When a boron–manganese defect pair (B(Ga)–Mn(Ga)) in wurtzite gallium nitride (charge 0, spin 2, about C1 symmetry, nucleus: Ga with 4 N at 1.93 to 1.96 Å, 3.28 Å from the atom with the most spin) is calculated with PBEsol on HSE06 geometries (remark: the isotropic part lacks core polarization), the isotropic ⁶⁹Ga hyperfine coupling a is 18.5 MHz and the axial ⁶⁹Ga hyperfine coupling b (A∥ = a + 2b) is 1.12 MHz. We ran r2SCAN+rVV10 on a bilayer of GaSe-type Ga2SSe (S-Ga-Ga-Se from the bottom) on ZrS2 with its upper layer shifted 5/12 of the cell's long diagonal from AbC CbbC stacking (sites lettered from the bottom, anions in capitals, strained to a common lattice, AbC AccA is at 1/3) (remark: not checked against measurements) and found that its energy relative to AbC AccA stacking is 9.15 meV per unit cell, its interlayer spacing between the facing atomic planes is 3.147 Å and its electrostatic potential step (vacuum above minus below) is 255.0 mV. We ran DFT-HSE06 on molybdenum incorporated on the indium sublattice in bixbyite indium oxide (space group Ia-3) (charge +1, spin 1, on the In site with 6 O at a mean 2.19 Å, about C2 symmetry, nucleus: O with 1 Mo at 2.01 Å and 3 In at 2.24 to 2.30 Å, 2.01 Å from the atom with the most spin, mean of 2 alike) and found that its principal ¹⁷O hyperfine value (smallest in size) is 1.91 MHz, its principal ¹⁷O hyperfine value (middle in size) is -4.36 MHz, its principal ¹⁷O hyperfine value (largest in size) is 6.08 MHz and its core-polarization part of the isotropic ¹⁷O hyperfine coupling is 0.48 MHz. We ran LAK on r2SCAN geometries on a Ga atom (bonded to 5 O; 2.82 Å from the defect) at interstitial H (charge +1; as a hydroxyl; nearest metals Ga at 2.3 Å, Ga at 2.6 Å, Ga at 2.8 Å, Ga at 2.8 Å and Ga at 2.8 Å) in amorphous In-Ga oxide (In:Ga = 1:5) (remark: such values missed their lab check; a learned potential made the glass) and found that its quadrupole coupling C_Q of ⁷¹Ga is 15.1 MHz. When Al(CH3CH(CH2)CH3)Cl* → Al(CH3CH(CH2)CH3)* + Cl* on Al-terminated Ni2Al3(10-11) is calculated with RPBE//rev-vdW-DF2 (remark: this method puts whole depositions too far uphill), the reaction energy (each species adsorbed separately) is -0.57 eV. When yttrium incorporated on the indium sublattice in hexagonal indium nitride (neutral) is calculated with DFT-r2SCAN, the on-site force constant of Y (softest direction) is 14.5 eV/Å², the on-site force constant of Y (intermediate direction) is 16.8 eV/Å² and the on-site force constant of Y (stiffest direction) is 16.8 eV/Å². When an O atom (bonded to 1 In and 2 Ga; 3.89 Å from the defect) at an O vacancy holding one H (charge -1; as H on metal; the missing O was bonded to 1 In, 1 Ga and 1 Zn; nearest metals Ga at 1.5 Å, In at 1.9 Å, Zn at 2.4 Å, Ga at 3.4 Å and Ga at 3.6 Å) in amorphous oxide with a metal composition of In:Ga:Zn = 2:1:1 is calculated with LAK on r2SCAN geometries (remark: such values missed their lab check; a learned potential made the glass; it may ionize in a larger cell; metals trap two of the electrons, and in HSE06 such forms are almost never as stable as charge +1), the quadrupole coupling C_Q of ¹⁷O is 4.78 MHz. We ran r2SCAN + T-matrix and Boltzmann transport on an interstitial arsenic atom in cubic boron phosphide (charge +1, no free-carrier scattering, 1e20 defects/cm³) (remark: this method missed its lab check on dopants that give free carriers) and found that its reduction of the lattice thermal conductivity at 300 K is 77 % and its added thermal resistivity at 300 K is 6.9 m K/kW. We ran ωB97X-D3(BJ) on the ligand redistribution ZrH2Cl2(g) + SiH4(g) → ZrH3Cl(g) + SiH3Cl(g) and found that its Zr-H distance (new bond in the first product) is 1.84 Å, its Zr-H Mayer bond order (new bond in the first product) is 0.96, its Hirshfeld charge on the Zr in the first product is 0.70 e, its Si-Cl distance (new bond in the second product) is 2.05 Å, its Si-Cl Mayer bond order (new bond in the second product) is 1.13 and its Hirshfeld charge on the Si in the second product is 0.34 e. When an O atom (neighbours Zn at 1.90 Å (which has 4 O), Ga at 1.92 Å (4 O), Zn at 1.96 Å (4 O), In at 2.27 Å (6 O); 2.8 Å from the defect) at an O vacancy (charge +2; the missing O was bonded to 2 In and 1 Zn; nearest metals Zn at 2.4 Å, Zn at 2.6 Å, In at 2.7 Å, In at 3.0 Å and In at 3.1 Å) in amorphous oxide with a metal composition of In:Ga:Zn = 2:1:3 is calculated with r2SCAN ΔSCF (remark: not checked against measurements; a learned potential made the glass; without the cell's charged background, about 0.2 eV higher per unit of positive charge), the core-level O 1s binding-energy shift (relative to its element's mean in the defect-free film) is 0.74 eV. When a Zn atom (bonded to 4 O; 2.43 Å from the defect) at interstitial H (charge -1; as a hydroxyl; nearest metals Ga at 2.3 Å, Zn at 2.4 Å, Zn at 2.7 Å, In at 2.8 Å and Ga at 2.8 Å) in amorphous In-Ga-Zn oxide (In:Ga:Zn = 1:3:2) is calculated with HSE06 on r2SCAN geometries (remark: such values missed their lab check; a learned potential made the glass; metals trap two of the electrons, and in HSE06 such forms are almost never as stable as charge +1; includes a lasting rearrangement of the glass), the quadrupole coupling C_Q of ⁶⁷Zn is 39.6 MHz. When an O atom (bonded to 2 In and 2 Ga at 1.95 to 2.47 Å) in amorphous oxide with a metal composition of In:Ga:Zn = 3:1:1 (defect-free, quenched sample 6) is calculated with r2SCAN with semicore states (remark: such values missed their lab check; a learned potential made the glass), the quadrupole coupling C_Q of ¹⁷O is 1.30 MHz. When a single Pd atom adsorbed at the B step edge (triangular microfacet) of Rh(111) is calculated with RPBE (remark: the same calculation in r2SCAN+rVV10 missed its lab check on metal adatoms), the adsorption energy at the step's foot, from the free atom (negative if bound) is -3.233 eV. We ran DFT-PBEsol on a 4-atom Zn cluster on α-cristobalite SiO2(101) with 4.9 single silanols per nm² (lowest form found, unreacted with the surface) (remark: the same calculation in r2SCAN+rVV10 missed its lab check) and found that its binding energy per atom against isolated adatoms (positive if bound) is 0.40 eV, its energy to detach one atom as an isolated adatom is 1.02 eV, its energy per atom relative to the bulk metal is 1.12 eV, its binding energy per atom against free atoms (positive if bound) is 0.46 eV and its energy to split into adsorbed clusters of 2 and 2 atoms is 1.30 eV. We ran RPBE on r2SCAN geometries on Cu on Hf's site in amorphous Hf41Si11N48 (mean over sites) (remark: not checked against measurements; a learned potential made the glass; some hops differ from the host atom's; only 2 sites gave a value; sites were chosen for an easy hop of the host's atom) and found that its binding energy to a neighbouring Hf vacancy (positive if they attract) is -0.33 eV and its activation energy of the vacancy hop relative to Hf's own (barrier difference less binding) is -0.87 eV. We ran LAK on r2SCAN geometries on V-doped SiGe (F-43m, 3.7×10²⁰ cm⁻³, 1.56% of Ge sites substituted) (ordered alloy, periodic array of neutral dopants, at the undoped r2SCAN lattice, no spin-orbit coupling) (remark: not checked against measurements) and found that its energy of the conduction valley at L relative to the band edge (undoped host) is 0.451 eV and its change on doping in the energy of the conduction valley at L relative to the band edge is -0.012 eV. When Co migration by the interstitial mechanism in HfO2 (space group Pca21) (path: the lowest for long-range travel along one line, charge 0) is calculated with DFT-HSE06 (remark: a loosely converged saddle; not checked against measurements), the migration barrier is 1.62 eV and the migration volume (positive if pressure raises the barrier) is 5.3 Å³. When interstitial chromium diffusion in magnesium oxide (space group Fm-3m) (path: the lowest for long-range travel, charge +1) is calculated with DFT-r2SCAN (remark: the supercell may bias an open shell's anisotropy; not checked against measurements), the slope of the migration barrier with tensile biaxial strain in the (001) plane (minimum over orientations) is -290 meV/%, the slope of the migration barrier with tensile biaxial strain in the (001) plane (maximum over orientations) is 136 meV/%, the slope of the migration barrier with tensile strain under uniaxial stress along [110] (minimum over orientations) is -169 meV/% and the slope of the migration barrier with tensile strain under uniaxial stress along [110] (maximum over orientations) is 64 meV/%. When Ga interstitial in a-TiSi (relaxed from the largest voids, mean over sites) is calculated with DFT-r2SCAN (remark: not checked against measurements; a learned potential made the glass), the solution energy (against bulk Ga) is 0.60 eV. When one Pb atom on free-standing monolayer h-BN with a 21.8° tilt boundary of pentagons and heptagons, with N-N bonds (where it lands from below) is calculated with r2SCAN+rVV10 (remark: this method missed its lab check), the height above the sheet's mid-plane is -2.22 Å. We ran ωB97M-V/SMD//B3LYP-D4 with no outer waters on the aqueous conversion of [Sc(NH2O)(H2O)5]²⁺ (distorted pentagonal bipyramidal, singlet, ligand bound by 1 O on N and 1 amine N) to [Sc(NH2O)(H2O)6]²⁺ (dodecahedral, singlet, ligand bound by 1 O on N and 1 amine N) (balanced by liquid water; ligand, in any protonation state: hydroxylamine) (remark: not checked against measurements) and found that its standard Gibbs energy change at 25 °C is 10.7 kJ/mol. When an orthorhombic (Pca2_1) Hf0.5Zr0.5O2(001) ferroelectric capacitor with Ru(0001) electrodes at zero bias (8 cation planes thick, ordered alloy, hcp Ru strained to fit the film, abrupt single-domain model, polarization counted from cubic fluorite) is calculated with r2SCAN+rVV10 (remark: not checked against measurements; the electrode is strained by up to 5.9%), the out-of-plane electric field in the film (negative if it opposes the polarization) is 2.7 MV/cm. We ran DFT-HSE06 on an aluminum–hydrogen defect pair (Al(Si)–H(i)) in zircon (ZrSiO4) (charge -1, spin 1/2, about C1 symmetry, nucleus: Al with 4 O at 1.71 to 1.78 Å, part of the defect, 3.86 Å from the atom with the most spin) (remark: this charge is never the stable one; the isotropic part lacks core polarization) and found that its principal ²⁷Al hyperfine value (smallest in size) is 2.83 MHz, its principal ²⁷Al hyperfine value (middle in size) is 2.90 MHz and its principal ²⁷Al hyperfine value (largest in size) is 4.33 MHz. When a Zn atom (bonded to 5 O at 1.93 to 2.24 Å) in amorphous ternary oxide containing indium and zinc in a mole ratio of 2 to 1 (defect-free, quenched sample 7) is calculated with LAK on r2SCAN geometries (remark: such values missed their lab check; a learned potential made the glass), the quadrupole coupling C_Q of ⁶⁷Zn is -22.1 MHz. When a Hf atom (bonded to 6 O at 1.97 to 2.48 Å and 1 N at 2.54 Å; bonded to the added O; 2.6 Å into the monoclinic HfO2(010) from the electrode's outer plane) at interstitial O (4.1 Å into the monoclinic HfO2(010) from the electrode's outer plane) in a stack of monoclinic HfO2(010) between TiN(001) electrodes is calculated with DFT-r2SCAN (remark: one small model of the interface; the stack has a lower, rebuilt form; includes a wider rearrangement of the stack; atoms move off their sites), the Bader charge of Hf (ground state) is 2.65 e and the gain of electrons on the atom with a core hole (in the bands within about 1 eV of the Fermi level) is 0.37. When the reaction NH2OH + SiH(OH)(GeH3)2 → SiH(OH)(GeH3)(ONH2) + GeH4 in aqueous solution (undissociated molecules at 1 mol/L in pure water, no explicit solvent) is calculated with LC-ωPBE-D3(BJ)/SMD//B3LYP-D4 (remark: checked against only a few measurements), the Gibbs energy of reaction at 25 °C is -75.5 kJ/mol. When a magnesium–magnesium defect pair (Mg(Si)–Mg(Si)) in 4H-silicon carbide (on the hexagonal site of Si and the quasi-cubic site of Si, net spin 2 μB at charge 0 and 3 μB at charge -1, in a metastable form at charge 0) is calculated with DFT-HSE06 (remark: may be a broken-symmetry spin state; the spin is unsure; such barriers missed their lab check, and real ones can be far lower), the Marcus capture barrier (hole capture at charge -1) is 0.09 eV. We ran DFT-r2SCAN on an O atom (bonded to 3 In and 1 Zn; 3.05 Å from the defect) at an O vacancy holding two H (charge +2; as one H on metal and a hydroxyl; the missing O was bonded to 2 In, 1 Ga and 1 Zn; nearest metals In at 2.2 Å, Zn at 2.2 Å, In at 2.3 Å, Ga at 2.3 Å and In at 3.4 Å) in amorphous oxide with a metal composition of In:Ga:Zn = 5:1:3 (remark: not checked against measurements; a learned potential made the glass; without the cell's charged background, about 0.2 eV higher per unit of positive charge; with the core hole its sign may differ) and found that its initial-state O 1s binding-energy shift (relative to its element's mean in the defect-free film) is 0.30 eV and its initial-state O 1s binding-energy shift (relative to the same atom without the defect) is 0.07 eV. When polar orthorhombic (Pca21) HfO2 with La on 6.25% of the cation sites and compensating vacancies on 1.56% of the O sites ((001) film at 0% biaxial strain, one quasi-random Hf30La2O63 cell, uniform polarization reversal with the polar and spacer layers swapping roles) is calculated with DFT (LDA) (remark: not checked against measurements), the switching barrier is 54.6 meV per formula unit, the energy of the reversed state relative to the start, with the dopants left in place is 31.3 meV per formula unit and the spontaneous polarization (half the charge switched along c) is 49.8 μC/cm². When a copper–sulfur defect pair (Cu(Zn)–S(O)) in wurtzite zinc oxide (space group P63mc) (charge 0, spin 1/2, about Cs symmetry, nucleus: Cu with 3 O at 1.91 to 2.12 Å and 1 S at 2.22 Å, part of the defect and with the most spin) is calculated with DFT-HSE06 (remark: transition-metal guests' couplings missed their lab check; much of the isotropic part may be the PAW potential's error; the orbital term is left out, and may be large), the principal ⁶³Cu hyperfine value (smallest in size) is -71.4 MHz, the principal ⁶³Cu hyperfine value (middle in size) is 177 MHz, the principal ⁶³Cu hyperfine value (largest in size) is -697 MHz and the core-polarization part of the isotropic ⁶³Cu hyperfine coupling is -213 MHz. We ran ωB97X-D3(BJ) on the gas-phase abstraction Sc(acac)3 + CH3 → Sc(CH3C(O)CHC(CH2)O)(acac)2 + CH4 (acac: acetylacetonate) and found that its C-H distance (reacting bond in the first reactant) is 1.10 Å, its C-H Mayer bond order (reacting bond in the first reactant) is 0.95, its Hirshfeld charge on the Sc in the first reactant is 0.54 e and its Hirshfeld charge on the C at the reaction site in the first reactant is -0.11 e. When a hafnium–nitrogen defect pair (Hf(Al)–N(O)) in sapphire (alumina) (charge +1, spin 1/2, about C1 symmetry, nucleus: N with 3 Al at 1.91 to 2.06 Å and 1 Hf at 2.16 Å, part of the defect and with the most spin) is calculated with r2SCAN on HSE06 geometries (remark: in a test radical the isotropic part was over 25% off the all-electron value), the isotropic ¹⁴N hyperfine coupling a is 45.7 MHz and the axial ¹⁴N hyperfine coupling b (A∥ = a + 2b) is 37.5 MHz.